formula & space group & functional & distance to the next valence band of its spin [eV] \\
\hline
6H-BaTcO$_{3}$ & #194 & r2SCAN meta-GGA & 0.00 \\